crystal & system & functional & N-In distance at the transition state (a bond that the reaction forms) [Å] & H-In distance at the transition state (a bond that the reaction forms) [Å] & N-H distance at the transition state (a bond that the reaction breaks) [Å] & lower bound on the transition state's imaginary frequency [cm-1] \\
\hline
clean InN(0001)-(2×2) with In adatoms & reaction NH3(g) → NH2* + H* (dissociative adsorption; NH2 goes to the In rest atom and H to the In adatom) at an adatom and the nearest rest atom (bare In and bare In), lateral cell area of 1.30 nm² & r2SCAN+rVV10 & 2.13 & 2.15 & 1.73 & 1033 \\